Simulation summary

the aqueous cleavage of the Si-N bond of SiCl(OH)2-NHSiH3 (a cluster model of nitride with leftover Cl) by H2PO4⁻, 3 further explicit waters, etchant at 1 mol/L, associative path by LC-ωPBE-D3(BJ)/SMD//B3LYP-D4 (remark: this method missed its lab check; the change with temperature is unreliable; ωB97M-V's Si-N barriers are far below those from measured etch rates) → per-bond log10 TST rate (rate in s⁻¹) for 1 M etchant at T = 80 °C 7.6, per-bond log10 TST rate (rate in s⁻¹) for 1 M etchant at T = 160 °C 6.6
bare β-Ga2O3(010), ordered monolayer of the alcohol C10H5F17O (R-OH → RO* + H*, R = 1H,1H,2H,2H-perfluorodecyl, H* on a surface anion), areal density 1.46 nm⁻², 1-molecule supercell by rev-vdW-DF2 (remark: this kind of calculation missed its lab check; such tilts were far too large; includes a rearrangement of the surface) → tail tilt angle θ from the surface normal 76 deg
clean Ge(100)-p(2×2) buckled-dimer surface after addition of 6.3 HF per nm², recoil ejection of GeF2 from the surface, GeF2 recoiling as a unit along the outward normal, bound to the surface by 2 Ge–Ge bonds, its Ge initially 3.38 Å below the uppermost atom, 1.28 nm² supercell at 0 K by r2SCAN molecular dynamics (remark: this method missed its lab check on differences between elements' cohesive energies; the threshold for a recoil of one of its atoms alone could be quite different) → recoil energy at the ejection threshold 3.83 eV, ratio of threshold recoil energy to frozen-atom removal energy 1.39
amorphous In-Zn oxide (In:Zn = 1:2), O atom (neighbours Zn at 1.96 Å (which has 4 O), In at 2.15 Å (5 O), In at 2.15 Å (4 O), Zn at 2.21 Å (5 O); 2.2 Å from the defect) at an O vacancy (charge +2; the missing O was bonded to 1 In and 3 Zn; nearest metals Zn at 2.0 Å, Zn at 2.1 Å, Zn at 2.5 Å, In at 2.8 Å and In at 2.9 Å), 1 eV broadening, energy scale calibrated to ZnO's measured peak by LAK with a full core hole on r2SCAN geometries (remark: not checked against measurements; a learned potential made the glass; includes a lasting rearrangement of the glass) → σ_peak (O K-edge absorption, 1st of 4 peaks) 0.79 Mb, σ_abs at O K-edge peak 2 of 4 0.73 Mb, σ_abs at the 3rd of 4 O K-edge peaks 0.87 Mb, σ_abs at the 4th of 4 O K-edge maxima 0.41 Mb
α-Al2O3 in R-3c, La on Al's site next to Zn on Al's site, charge 0, spin 1/2, about C1 symmetry, nucleus: Al with 6 O at 1.80 to 1.98 Å, 1.97 Å from the atom with the most spin by HSE06 (remark: the sign means little, as η is near 1) → ²⁷Al quadrupolar coupling constant 4.12 MHz, nuclear quadrupole coupling asymmetry η 0.94
Si(111), with one OH on each top Si atom, band of the rock of CH3 bonded to Si (the 3rd highest in wavenumber of 3 such; one mode per cell) at the reacting site after the step O-H* + SiMe3(NMe2) → O-SiMe3* + HNMe2, 1.2 nm² cell by r2SCAN+rVV10 (remark: an idealized termination; the product may have lower forms) → vibrational frequency in the harmonic approximation 678 cm-1, ω_harm (D in place of H) 510 cm-1
Sn/1T-HfS2 monolayer (single adatom) by transition-state theory on HSE06//r2SCAN+rVV10 with r2SCAN+rVV10's prefactor (remark: the same calculation in r2SCAN+rVV10 missed its lab check on barriers; the program warned about an electronic state; may depend on the cell and k-mesh) → single-path hopping rate in the most favorable direction at 25 °C 1e+06 s⁻¹, single-path hopping rate in the most favorable direction at 100 °C 2.1e+07 s⁻¹, single-path hopping rate in the most favorable direction at 250 °C 6.6e+08 s⁻¹, single-path hopping rate in the most favorable direction at 400 °C 4.5e+09 s⁻¹
amorphous Ga-Zn mixed oxide with a molar Ga-to-Zn ratio of 1:1, Zn atom (bonded to 4 O; 3.33 Å from the defect) at an O vacancy holding one H (charge -1; as H on metal; the missing O was bonded to 1 Ga and 3 Zn; nearest metals Zn at 1.7 Å, Ga at 1.7 Å, Zn at 1.8 Å, Zn at 2.1 Å and Zn at 3.7 Å) by r²SCAN (remark: such values missed their lab check; a learned potential made the glass; it may ionize in a larger cell; metals trap two of the electrons) → electric quadrupole interaction constant C_Q(⁶⁷Zn) -21.0 MHz, asymmetry parameter of the nuclear quadrupole interaction 0.86
10-cation-layer free-standing (11-20) slab of hexagonal wurtzite ZnO (P63mc), 1 × (O → 2 Cl) per face per cell, cell area 29 Å² by r2SCAN+rVV10 (remark: not checked against measurements) → layer-averaged cation Bader charge (cation layer 1 from the surface, mean of top and bottom) 1.23 e, layer-averaged cation Bader charge (cation layer 2 from the surface, mean of top and bottom) 1.25 e, layer-averaged cation Bader charge (cation layer 3 from the surface, mean of top and bottom) 1.27 e, layer-averaged cation Bader charge (cation layer 4 from the surface, mean of top and bottom) 1.27 e, layer-averaged cation Bader charge (cation layer 5 from the surface, mean of top and bottom) 1.27 e
layered hexagonal AlN (layers constrained to be planar) co-doped with 2.08% Si on the cation sublattice and 2.08% C on the anion sublattice, zero stress, one Al47SiCN47 special quasirandom structure (SQS) by r2SCAN+rVV10 → average Bader charge of Al 2.53 e, average Bader charge of Si 3.09 e, average Bader charge of N -2.53 e, average Bader charge of C -3.13 e
fluorinated m-ZrO2(-111) with 18.0 F/nm², reaction Zr* + F* + H(Me2amd)(g) → Zr(Me2amd)* + HF(g) (Me2amd = N,N'-dimethylacetamidinate) at a top Zr atom (originally bonded to 6 F; already out on the surface, 6.4 Å from its lattice site), reconstructed surface, 1.33 nm² cell by ωB97M-V//r2SCAN+rVV10 (remark: not checked against measurements; includes a rearrangement of the surface; the surface has many rebuilt forms, and lower ones may exist; the surface is metastable, as it has a lower form) → reaction energy of the ligand uptake step -0.30 eV
amorphous Ga-Zn mixed oxide with a molar Ga-to-Zn ratio of 2:1, O atom (neighbours Ga at 1.89 Å (which has 5 O), Ga at 1.90 Å (4 O), Zn at 2.02 Å (4 O), Zn at 2.09 Å (4 O); 3.89 Å from the defect) at an O vacancy (charge +2; the missing O was bonded to 2 Ga and 2 Zn; nearest metals Ga at 2.1 Å, Ga at 2.3 Å, Zn at 2.4 Å, Zn at 2.7 Å and Ga at 3.6 Å), broadening = 1 eV, energy calibrated to expt. ZnO peak by r2SCAN with a full core hole (remark: not checked against measurements; a learned potential made the glass) → σ_peak (O K-edge absorption, 1st of 3 peaks) 0.93 Mb, σ_abs at O K-edge peak 2 of 3 1.08 Mb, σ_abs at the 3rd of 3 O K-edge peaks 1.04 Mb
alpha-silicon nitride in P31c, no. 159, Ge substituting for Si, at the 6c position, 4 × N at ⟨d⟩ = 1.74 Å, under the growth limit most favourable to the dopant (Δμ_Ge = 0 eV, Δμ_Si = -1.6 eV, zero = pure element) by r2SCAN with HSE06 band edges (remark: an unsure finite-size correction; not checked against measurements) → ΔEf(q = -3) with the Fermi energy at the VBM 17.76 eV, ΔEf(q = -4) with the Fermi energy at the VBM 23.28 eV
hydroxylated monoclinic HfO2(-111), with 2.3 terminal OH and 2.3 bridging OH per nm², reaction O-H* + O-Mg(OH)* → (O)2Mg* + H2O (condensation; following O-H* + MgCp2 → O-Mg(C5H5)* + CpH and then O-Mg(C5H5)* + H2O → O-Mg(OH)* + CpH; the grafted Mg is bonded to two O and one OH of the surface), 1.31 nm² cell by HSE06-D3(BJ)//r2SCAN+rVV10 (remark: not checked against measurements) → ΔE_rxn (to separated products) 2.67 eV, reaction energy to the adsorbed products, before desorption 1.40 eV, desorption energy of the gaseous byproduct 1.27 eV
hexagonal gallium nitride, In–Mg defect pair (In_Ga–Mg_Ga), charge -1, atom: Mg with 4 N at 2.02 to 2.04 Å, part of the defect by HSE06 ΔSCF on r2SCAN geometries (remark: such values missed their lab check, which had only other elements; the frozen core may make Mg's shifts 10 to 20% too large) → Mg 2p BE shift referenced to the magnesium-on-gallium defect with charge -1 -0.04 eV
acid–base equilibrium [Fe(C3H4N2)2(H2O)4]³⁺ ⇌ H⁺ + [Fe(C3H4N2)2(OH)(H2O)3]²⁺ in aqueous medium, ligand, in any protonation state: imidazole by r2SCAN-D4/SMD//B3LYP-D4 with 12 explicit outer waters (remark: the same calculation in ωB97M-V/SMD missed its lab check; the method's mean absolute error on like measurements is 2.6 log units) → acid dissociation exponent at 25 °C 1.4
reaction Ir(MeCp)(cod)* → Ir(MeCp)* + cod* on Ir(211) precovered with 7.7 O per nm², 1.82 nm² cell, cod: 1,5-cyclooctadiene by RPBE//rev-vdW-DF2 (remark: DFT didn't follow the whole path) → apparent activation barrier, referenced to the gas-phase reactant 0.53 eV
gas-phase dissociative electron attachment e⁻ + GaCl2(hmds) → GaCl2⁻ + hmds, hmds: bis(trimethylsilyl)amido by PBE0-D3(BJ)//ωB97X-D3(BJ) (remark: not checked against measurements) → 0 K thermochemical threshold energy 0.84 eV
bilayer of H-MoSeTe (Se-Mo-Te from the bottom) sliding from AbA BcB to AbA CaC stacking, site order: bottom to top, uppercase = anion by r2SCAN+rVV10 → in-plane lattice constant held at the single-layer value 3.418 Å
pristine In0.5Ga0.5As(110), Cl atom (in ClH2Si; bonded to Si) of reacted SiH2Cl2 (split into ClH2Si (on As) and Cl (on Ga)), surface coverage 0.69 nm⁻² by HSE06 ΔSCF on r2SCAN+rVV10 geometries (remark: its lab check passed, but had no case like this; the alloy is an ordered stand-in; other products may be lower) → EB(Cl 2p3/2) (adsorbate-free surface E_vac = 0, calibrated to one experimental line) 204.83 eV
zinc-blende ZnSe, O interstitial by r²SCAN → Bader charge of the O atom in charge state +1 -1.08 e
gaseous SbH2F, name: fluorodihydridoantimony by binary-encounter-Bethe (BEB) theory on G0W0 levels//ωB97X-D3(BJ) (remark: not checked against measurements) → total ionisation cross section σ_ion for 12 eV electrons 0.251 Å², total ionisation cross section σ_ion for 15 eV electrons 0.926 Å², total ionisation cross section σ_ion for 20 eV electrons 2.34 Å², total ionisation cross section σ_ion for 30 eV electrons 4.33 Å², total ionisation cross section σ_ion for 50 eV electrons 5.84 Å², total ionisation cross section σ_ion for 70 eV electrons 6.15 Å²
Si30B8O72 model of borosilicate glass with four B for every 15 Si, reaction B-O + HCl → B-Cl + H-O of one molecule with one B-O bond, single representative site, bond length 1.37 Å, bond angle 131° at the leaving O, nearest neighbors 3 O for the attacked B and 1 B and 1 Si for the leaving O by rev-vdW-DF2 on r2SCAN+rVV10 geometries (remark: barely checked against measurements; the glass is a bond-switching model; probably about 0.2 eV too low, to judge by coupled cluster on molecules; the highest of 2 saddles) → energy of the transition state with respect to the separated reactants (free molecule and glass) 0.89 eV, barrier height from the molecule's lowest-energy configuration adjacent to the bond 1.00 eV
InAl3P4 in P-43m, I on P's site, an ordered alloy by HSE06 → d_min(I–Al), q = +2 2.80 Å, off-centre displacement of the I atom at charge +2 0.01 Å, d_min(I–Al), q = +1 2.77 Å, off-centre displacement of the I atom at charge +1 0.03 Å, d_min(I–Al), q = 0 2.76 Å, off-centre displacement of the I atom at charge 0 0.22 Å
layered hexagonal (held flat) AlN with In on 16.7% of the cation sites and Y on 16.7% of the cation sites, stress-free, one quasi-random Al32In8Y8N48 cell by LDA (remark: not checked against measurements) → energy relative to the wurtzite phase 223.9 meV per formula unit
pristine Al(111) surface, reaction SiH3* → SiH2* + H* (further dissociation; following SiH4 → SiH3* + H*; the grafted Si is bonded to one Al of the surface), 1.10 nm² surface cell by r2SCAN+rVV10 (remark: not checked against measurements; other bonds change too) → reverse activation energy 0.29 eV
amorphous Al2O3 between TiN(001) electrodes with 5.2 more O per nm², Si on Al's site (2.2 Å into the amorphous Al2O3 from the electrode's outer plane; nearest its centre are Si at 0.0 Å, O at 1.7 Å and O at 1.8 Å) in a stack by PBEsol on r2SCAN geometries (remark: atoms' shifts narrowly missed their lab check; one small model of the interface; the stack has a lower, rebuilt form) → defect-induced initial-state Ti 2p core-level shift averaged over 2 atoms at 3.1 Å from the defect centre, 3rd highest of the 3 groups at that distance -0.03 eV, defect-induced Ti 2p core-level binding energy shift (initial-state approximation, single atom at 3.1 Å from the defect centre, 2nd highest in value of 3 groups there) 0.04 eV, defect-induced Ti 2p core-level binding energy shift (initial-state approximation, single atom at 3.1 Å from the defect centre, highest-valued of 3 groups there) 0.10 eV, initial-state ΔBE(O 1s) due to the defect (avg. of 2 atoms, 3.2 Å from defect center) 0.11 eV, defect-induced Al 2p core-level binding-energy shift without final-state effects, for an individual atom 3.3 Å from the defect centre 0.23 eV
amorphous indium gallium zinc oxide with an atomic ratio of In:Ga:Zn = 1:4:1, Ga atom (bonded to 4 O; 3.61 Å from the defect) at an O vacancy (charge +2; the missing O was bonded to 2 Ga and 1 Zn; nearest metals Ga at 2.3 Å, Zn at 2.4 Å, Ga at 2.6 Å, Ga at 3.5 Å and Ga at 3.6 Å) by HSE06 on r2SCAN geometries (remark: such values missed their lab check; a learned potential made the glass) → ⁷¹Ga NMR quadrupolar coupling parameter C_Q -16.1 MHz
otherwise uncovered (11-20) surface of InN, reaction H2(g) + Cl* → H* + HCl(g) (exchange with a surface group; the molecule's H atom bonds to the surface group's Cl atom, and the rest of the molecule stays on the surface) at a surface In atom, neighbouring N capped by H, 1.40 nm² simulation cell by HSE06-D3(BJ)//r2SCAN+rVV10 (remark: not checked against measurements; the saddle covers only part of the step) → energy barrier measured from the adsorbed state 0.84 eV, ΔE‡ measured from the infinitely separated reactants 0.67 eV, ΔE‡_overall, largest rise from any state to a subsequent one, desorption step included 1.44 eV
N_Si–H complex near the SiO2/Si(001) interface (model 3), within non-crystalline SiO2, 0.8 Å from interface no. 1 by HSE06 (remark: one site in one model; includes a wider rearrangement of the stack; its rebonding leaves an atom further out short of a bond; not checked against measurements) → defect binding energy (positive if binding is favorable) relative to H_i placed 8.3 Å inside the Si, with the Fermi energy at the VBM of Si 1.40 eV, energy gained on trapping H from an interstitial site 8.3 Å deep in the Si with EF at Si midgap 2.36 eV, energy gained on trapping H from an interstitial site 8.3 Å deep in the Si with EF at the bottom of the Si conduction band 1.96 eV
reaction Mo(PhEt)2* + O* → Mo(cyclo[C(CHCH3)CHCHCHCHCH])(PhEt)* + OH* on Mo(321) precovered with 7.8 O per nm², 1.67 nm² cell, PhEt: ethylbenzene by r2SCAN+rVV10//rev-vdW-DF2 (remark: the same calculation in rev-vdW-DF2 missed its lab check on clean surfaces' barriers; a pose with a barely broken bond is lower; an adsorbate's ring lies on the surface, and has nearly left its metal; an adsorbed state may be short-lived; the layer rearranges into a higher form than its reference, and a lower one may exist; the barrier may be far too high, as the path may not begin at the reactant's lowest pose; only an estimate, as no saddle converged) → transition-state energy relative to the separately adsorbed reactants 2.08 eV
Ni-for-Ta substitution in amorphous Ni50Ta50, unweighted average over sites by r²SCAN (remark: not checked against measurements; a learned potential made the glass; only 2 sites gave a value; sites were chosen for an easy hop of the host's atom) → defect-pair binding energy with a neighbouring V_Ta (positive: attractive, negative: repulsive) -0.54 eV, migration barrier into a neighboring Ta vacancy 0.58 eV